Calculated properties

Formula	Symmetry	Case	Functional	Remark	Highest Γ-point phonon frequency [1/cm]
Ba3Sr3Te2Se4	C2	-	DFT-PBEsol	without LO-TO splitting	145
orthorhombic SrAg2AlGe	Imm2, No. 44	-	DFT-r2SCAN	without LO-TO splitting	267
orthorhombic In4NAs3	Amm2, No. 38	-2.25% biaxial strain parallel to (001), zero out-of-plane strain	DFT-PBEsol	without LO-TO splitting	459
L1₂-ordered Pt3Ag	-	+1% [110] uniaxial strain	DFT-HSE06	without LO-TO splitting	203
tetragonal ordered CdS0.25Se0.25Te0.5	P-42m, No. 111	sheared by +4.5% between the [001] and [100] axes	Stillinger-Weber (force field)	without LO-TO splitting	339
Mg6AlIn	P4/mmm	-	DFT-PBEsol	without LO-TO splitting	257
V3Mo2	R-3m	-2.25% uniaxial strain along [0001], other dimensions held	DFT-PBEsol	without LO-TO splitting	288
rhombohedral Cd3Zn4O7	R3m, No. 160	-	DFT-r2SCAN	without LO-TO splitting	585